DFT results

Compound, Symmetry, Case, experimental value, Method, Remark, Result
BeHg3S4, No. 121, -, -, r²SCAN, -, maximum longitudinal piezoelectric modulus e 0.64 C/m²; piezoelectric coefficient d33 maximized over crystal orientation 11.0 pC/N; maximum shear piezoelectric response d_shear 24.9 pC/N; magnitude of the hydrostatic piezoelectric coefficient dh 0.0 pC/N; highest longitudinal piezoelectric coefficient g 59.6 mV m/N; maximum thickness-mode electromechanical coupling coefficient k_t² 2.2 %
Y(SeO4)F, C2/m, -, -, HSE, -, high-frequency dielectric constant ε∞ 2.70; refr. index 1.64; Δn 0.049; sub-bandgap reflectance 0.059; electronic polarizability αe 8.89 Å³ per formula unit
Nb5B6, No. 65, -, -, r²SCAN, -, a-axis resistivity at 300 K 11 micro-ohm cm; resistivity ρb at T = 300 K 12 micro-ohm cm; ρc(300 K) 14 micro-ohm cm
InSe, No. 58, -, InSe (phase not stated): static permittivity = 10.6, r2SCAN and r2SCAN+rVV10, -, static k value 18.4
MnHf4P6O24, No. 148, at 300 K, -, r2SCAN+U, -, lattice thermal conductivity κL of an individual 100 nm crystallite along the a axis 1.3 W m-1 K-1; κL ∥ b (within one 100 nm grain) 1.3 W m-1 K-1; c-axis lattice thermal conductivity of a single 100 nm grain 1.0 W m-1 K-1
Pd3P2S8, No. 164, conduction electrons, -, r2SCAN + spin-orbit coupling, -, peak τ-scaled power factor σS²/τ at 300 K 12 ×10¹⁰ W/(m K² s); peak τ-scaled power factor σS²/τ at 600 K 23 ×10¹⁰ W/(m K² s); peak τ-scaled power factor σS²/τ at 900 K 36 ×10¹⁰ W/(m K² s)
1T-PtS2, P-3m1, -, -, r2SCAN+rVV10 and r2SCAN, -, centre of the most intense infrared absorption band 310 cm⁻¹; integrated IR intensity (strongest peak) 409 km/mol; IR intensity summed over all modes 409 km/mol; highest infrared-active longitudinal optical mode frequency 328 cm⁻¹
PtHfGe, No. 62, p-type transport, -, r2SCAN + spin-orbit coupling, "The undoped crystal's own electrons and holes change the coefficient by 10 μV/K or more up to 10²⁰ per cm³ at 300 K, up to 10²¹ at 600 K and up to 10²¹ at 900 K, and the second set's often at heavier doping and lower temperature too. Those values, of which some even have their sign reversed, hang on the overlap, and on giving electrons and holes the same relaxation time. HSE06 gives these bands no gap", thermoelectric power at 300 K and a carrier density of 1e+18 cm⁻³ -17 uV/K; thermoelectric power at 300 K and a carrier density of 1e+19 cm⁻³ -14 uV/K; thermoelectric power at 300 K and a carrier density of 1e+20 cm⁻³ 21 uV/K; thermoelectric power at 300 K and a carrier density of 1e+21 cm⁻³ 54 uV/K